First-principles data

[r2SCAN] 4H-GaP, (11-20) surface: surface energy γ = 0.85 J m⁻² [experiment: GaP (zinc-blende, F-43m): surface energy 1.9 J/m² ((110) face)]
[r2SCAN+U] Ba2CaWO6 (I4/m, No. 87): total magnetic moment per atom = 0.00 μ_B/atom
[r2SCAN] Tl2AlTa2VO10 (Pna21, No. 33): bulk modulus = 59 GPa
[r2SCAN+rVV10] RbAg2 (P6/mmm, No. 191): spectral width of the transparent region above the lowest plasmon frequency = 0.00 eV, photon-energy span of the hyperbolic band = 0.52 eV, CIE 1976 a,b chroma = 6, L* = 74, color coordinate a* = -2, b* value = -6
[r2SCAN+D4 with independent particles and HSE06's gap, at long wavelengths] GaGeSe (P-3m1, No. 164): long-wavelength birefringence in the independent-particle approximation = 0.032, static refractive index in the independent-particle approximation = 2.98
[r2SCAN+rVV10] PdSbAs (P213, No. 198): total magnetic moment per atom = 0.00 μ_B/atom
[HSE06] LuSbS3 (Pnma, No. 62): calculated energy band gap = 1.84 eV
[r2SCAN] Nb6AlSn (Pm-3, No. 200): volume per atom = 18.0 Å^3/atom
[r2SCAN] Y2S3 (C2/m, No. 12), (10-1) surface: surface energy γ = 0.45 J m⁻²
[r2SCAN] Al7O3(PO4)5 (P1): bulk modulus = 44 GPa
[PBEsol, for the best-conducting or the mean polarisation] Ca4ZrIr (P4/nmm, No. 129), wavelength: 633, thickness: 10 (remark: above a zero of ε1 at 2.39 eV that is too damped to count): Epl of the lowest plasmon mode (best-conducting or average polarization) = 10.26 eV
[Meep, on r2SCAN with the gap of HSE06] Ca3Zn4ON4 (R-3m, No. 166): 193 nm extinction ratio as a wire-grid polarizer = 41.7 dB, TM transmittance of the wire-grid polarizer at 193 nm = 26 %
[r2SCAN] Sr2HgSbO6 (Fm-3m, No. 225): total magnetic moment per atom = 0.00 μ_B/atom
[HSE06] BaI2 (Fm-3m, No. 225): calculated direct band gap = 4.51 eV
[r2SCAN] Ca3Co4Ge4 (I-43m, No. 217), (211) surface: surface energy γ = 1.28 J m⁻²
[Boltzmann equation in PET-MAD, on a structure that the potential relaxed and DFT didn't] MgTa2O4 (Pnnm), temperature: 300: average κL at 300 K (MLIP, BTE) = 38.77 W/m·K, lattice thermal conductivity along the most conductive direction at 300 K from the Boltzmann transport equation with a machine-learned potential = 56.06 W/m·K, lowest principal lattice thermal conductivity (LTC) at 300 K from a phonon BTE calculation with a machine learning potential (MLP) = 10.77 W/m·K, lattice thermal conductivity anisotropy ratio κ_max/κ_min at 300 K (BTE, machine-learned potential) = 5.20, directionally averaged lattice thermal conductivity κL of the isotopically pure crystal at 300 K from the phonon BTE with an ML potential = 39.06 W/m·K, mode-averaged relative phonon linewidth ⟨Γ/ω⟩ (MLFF + BTE, 300 K) = 0.66 %
[r2SCAN] CrSi2 (I4/mmm): heat of formation = -0.26 eV/atom [experiment: CrSi2 (hexagonal, P6222): formation enthalpy -100.5 kJ/mol, or -0.3472 eV/atom (298 K)]
[r2SCAN+U] Ba2CuMoO6 (Cmc21, No. 36): heat of formation = -2.36 eV/atom
[rev-vdW-DF2] Hg5S4O14 (C2, No. 5): volume per atom = 17.0 Å^3/atom
[r2SCAN] Zr9S (Fddd, No. 70): heat of formation = -0.28 eV/atom
[HSE06] TcF4 (I4/mmm, No. 139): calculated direct band gap = 2.69 eV, calculated band gap with SOC = 2.64 eV
[r2SCAN] KAgTe (P63/mmc, No. 194), carriers: holes, per-atom: 0.1: r2SCAN Tc for p-type doping of 0.1 holes per atom = 0.0 K, superconducting Tc from an anisotropic r2SCAN calculation at a hole concentration of 0.1 per atom = 0.0 K, e-ph coupling parameter for 0.1 doped holes per atom using the r²SCAN functional = 0.17, logarithmic average frequency of the Eliashberg function α²F(ω) from r2SCAN with 0.1 doped holes per atom = 9.1 meV
[HSE06] RbErBeCl6 (P3, No. 143) (remark: 4f levels left out): calculated direct band gap = 6.28 eV
[r2SCAN] MnFeNi6 (Fm-3m, No. 225): bulk resistivity times mean free path, ρ0λ = 9.8 10⁻¹⁶ Ω m², ρ × λ (best axis) = 9.8 10⁻¹⁶ Ω m², ρλ along the worst axis = 9.8 10⁻¹⁶ Ω m², signed spin polarisation of the current (majority +, minority −) = 65 %
[AMSET without the carriers' screening of phonons (r2SCAN's bands fitted to HSE06's, with spin-orbit coupling)] CdTe2 (Pbca, No. 61), temperature: 600, bands: hse06, carriers: holes, doping: 19: thermoelectric power from AMSET for 10¹⁹ holes/cm³ at 600 K = 439 μV K⁻¹, peak thermoelectric power factor (PF) for holes calculated with AMSET at 600 K = 20.3 μW/(cm K²), AMSET best-axis power factor S²σ at optimal hole doping at 600 K = 22.1 μW/(cm K²), AMSET peak σS² along the most favorable axis divided by σS² along the least favorable axis at equal p-type doping and 600 K = 1.2, p-type zT_max at 600 K for an assumed κ_lat = 0.77
[PBEsol] YZrTaN4 (Pnma): bulk modulus = 153 GPa
[PBEsol with the coupling to phonons] Chevrel phase CaMo6S8: linear specific heat coefficient = 40.36 mJ/(mol K²)
[PBEsol] CsAlSi7Te12 (P1): rigidity modulus = 3 GPa, E = 7 GPa
[r2SCAN] ThOs2P2 (Pnma, No. 62): crystallographic density Dx = 13.50 g cm⁻³, energy above the lowest-energy combination of other phases = 14 meV per atom, E_coh per atom = 6.69 eV/atom
[r2SCAN] Sr3LaGe4O12 (Im-3m, No. 229): spectral width of the transparent region above the lowest plasmon frequency = 3.51 eV, photon-energy span of the hyperbolic band = 0.00 eV, CIE 1976 a,b chroma = 21, L* = 18, color coordinate a* = -4, b* value = -20
[HSE06] Na2LiTaNb2O6 (P-6m2, No. 187): calculated energy band gap = 2.19 eV
[r2SCAN+rVV10] Mg2Hg2Te3I2 (P-4m2): bulk modulus = 22 GPa